DFT results

Calculations on Ba3GeTe4 (P4/mmm, no. 123) with MACE-MPA-0 (machine-learned potential) yield a formation energy of -1.25 eV per atom.
Calculations on SnGe4Si7 (P3m1, no. 156) with r2SCAN yield a formation energy of 0.06 eV per atom.
With PET-MAD-S 1.6 (machine-learned potential), we obtain for SrAg2GeS3Se (P2) a formation energy of -0.88 eV per atom.
With MS0, we obtain for K8NaLi3Sb4 (Imm2, no. 44) (remark: doubtful: it includes the strain energy of another functional's geometry) a formation energy of -0.48 eV per atom.
With r2SCAN, we obtain for Hf3TiCu6 (Amm2, no. 38) a formation energy of -0.11 eV per atom.
With r2SCAN, we obtain for Pd9Ni2Te (P4/mmm) (remark: doubtful: it includes the strain energy of another functional's geometry) a formation energy of -0.03 eV per atom.
With LDA, we obtain for Ag2MoBr6 (R-3) (remark: doubtful: it includes the strain energy of another functional's geometry) a formation energy of -0.71 eV per atom.
Calculations on PbSnSe2 (Amm2, no. 38) with LDA (remark: doubtful: it includes the strain energy of another functional's geometry) yield a formation energy of -0.44 eV per atom.